Calculations on a free-standing 0.44 nm diameter [111] nanowire of RuAl (Pm-3m) (6 atoms per repeat, as Al3Ru3) with DFT (r2SCAN) yield a broken-bond fraction of the ideal bulk-truncated structure (bulk bonds ≤ 3.1 Å) of 57 % and an undercoordinated atom fraction (as cut, before relaxation) of 100 %.
With LAK on r²SCAN geometries, we obtain for an O atom (bonded to 4 In; 2.91 Å from the defect) at an O vacancy holding two H (charge +2; as one H on metal and a hydroxyl; the missing O was bonded to 2 In and 2 Ga; nearest metals Ga at 2.0 Å, In at 2.2 Å, Ga at 2.2 Å, In at 2.7 Å and Ga at 3.4 Å) in amorphous ternary oxide containing indium and gallium in a mole ratio of 3 to 1 (remark: such values missed their lab check; a learned potential made the glass) a ¹⁷O quadrupolar coupling constant C_Q of 1.13 MHz.